First-principles data

Ti2RhB2 [Pbam]; DFT-r2SCAN; formation energy per atom -0.96 eV atom⁻¹
BaIn₂ [P6₃/mmc]; DFT-r2SCAN; formation energy per atom -0.64 eV atom⁻¹
Hg3PCl3 [P-3m1]; r2SCAN+rVV10; formation energy per atom -0.62 eV atom⁻¹
KP₇ [P2₁/m]; r2SCAN+rVV10; formation energy per atom -0.20 eV atom⁻¹